Crystal; Space group; Case; Functional; ΔE_sub [eV]
Ta2NbMo2S10; P1; I incorporated on the S sublattice (IS) (site 5 of 10), 1-in-20 replacement; HSE06+D3(BJ); 0.4